{"compound": "SnZn4O5", "space_group": "Pm", "method": "r2SCAN+rVV10", "magnetic moment [Bohr magnetons per atom]": 0.00}
{"compound": "Ge3SiTe5", "space_group": "P2_1/c", "method": "r²SCAN", "magnetic moment [Bohr magnetons per atom]": 0.00}
{"compound": "NaSrBe2Ni6ScAl13O36", "space_group": "Pm", "method": "r²SCAN", "remark": "the magnetic order is undecided", "magnetic moment [Bohr magnetons per atom]": 0.05}
{"compound": "PdCoS2", "space_group": "Pmmm", "method": "r²SCAN", "magnetic moment [Bohr magnetons per atom]": 0.00}
{"compound": "IrFe3O6", "space_group": "Ia-3", "method": "r²SCAN", "magnetic moment [Bohr magnetons per atom]": 0.00}
{"compound": "Ga2Mg2O3", "space_group": "P2/m", "method": "r²SCAN", "magnetic moment [Bohr magnetons per atom]": 0.00}
{"compound": "ZnPdP2", "space_group": "Pca2_1", "method": "r²SCAN", "magnetic moment [Bohr magnetons per atom]": 0.00}
{"compound": "Li2MnSn2Ta4S9", "space_group": "R3m", "method": "r2SCAN+rVV10", "magnetic moment [Bohr magnetons per atom]": 0.00}
{"compound": "Y2NbS5", "space_group": "P1", "method": "r2SCAN+rVV10", "remark": "the magnetic order is undecided", "magnetic moment [Bohr magnetons per atom]": 0.01}
{"compound": "ScY3Si3", "space_group": "Pnma", "method": "r²SCAN", "remark": "the magnetic order is undecided", "magnetic moment [Bohr magnetons per atom]": 0.18}
{"compound": "FeAl2Ge", "space_group": "Pna21", "method": "r²SCAN", "magnetic moment [Bohr magnetons per atom]": 0.00}
{"compound": "Zn2CO3S", "space_group": "Pmma", "method": "r2SCAN+rVV10", "magnetic moment [Bohr magnetons per atom]": 0.00}